First-principles data

formula; system; theory; remark; forward barrier [eV]; reverse barrier [eV]
an N dangling bond (backed by two Si) near the interface of Si3N4 on the polar faces of Al0.25Ga0.75N; 2.7 Å into the amorphous Si3N4 from interface 1, the metal face, (0001), of Al0.25Ga0.75N against Si3N4, total charge +1, reaction: among the atoms of N-H + H on an anion, a step that breaks Al-H, N-H and N-H and forms H-H and N-H; r²SCAN; "one path at one site in one model; a more direct path may be much lower; not checked against measurements"; 2.30; 2.22
oxygen vacancy (V_O) in the vicinity of the SiO₂/Ge(001) interface; 0.5 Å into the amorphous SiO2 from interface 1, total charge 0, reaction: Si-Ge + H2O → Si-OH + H-Ge; HSE; "one path at one site in one model; may include a change elsewhere in the stack; more than one step, with one saddle converged; not checked against measurements"; 1.11; 1.39